Formula	Symmetry	System	Theory	Remark	Result
ordered LiTe0.5S1.5	P21/c	-	r²SCAN	doubtful: it includes the strain energy of another functional's geometry	E_form -0.81 eV atom⁻¹
LaAg4Sn	F-43m	-	AM05	-	average DOS within approximately ±0.4 eV of the Fermi level 0.487 states/eV per atom
hcp Ag	P63/mmc	Li substituting for Ag, 2.78% Li	LDA	-	average DOS within approximately ±0.4 eV of the Fermi level 0.287 states/eV per atom
AgCu3Al2	P3m1	(11-20) surface plane, 5.5 Å thick film	HSE06	doubtful: it includes the strain energy of another functional's geometry	surface energy σ 1.14 J/m^2
TiTaNb2C3	R3m	neutral C-site vacancy (VC) (site 3 of 3), 28-atom supercell, referenced to the pure elements	GGA-PBEsol	-	formation energy 0.56 eV
Hf2Ti4NbN7	I4mm	Zr at the Ti position (ZrTi) (site 4 of 4), 25% Zr doping	r²SCAN	-	average DOS within approximately ±0.4 eV of the Fermi level 0.401 states/eV per atom
B2 PdAl	-	Ge at the Al position (GeAl), sublattice concentration 1/16	HSE06	-	average DOS within approximately ±0.4 eV of the Fermi level 0.282 states/eV per atom
Ba2SrHf2O7	I4/mmm	neutral Ba vacancy, 24-atom cell	HSE06	-	theoretical width of the largest electronic gap close to E_F 4.630 eV; theoretical E_LUMO − E_HOMO 0.000 eV; net μ_spin per cell 2 μ_B; highest spin magnetic moment among all atomic sites 0.500 μ_B